[LDA] NbMoSe4, sheet, +2.25% biaxial strain in its plane: average DOS within approximately ±0.2 eV of the Fermi level = 0.585 states/eV per atom
[LDA] CrCo3Tl2Se4 (P-4m2) (remark: doubtful): average DOS within approximately ±0.2 eV of the Fermi level = 0.566 states/eV per atom, spin polarisation near the Fermi level = 30.48 %, maximum atom-resolved spin moment = 2.301 Bohr magnetons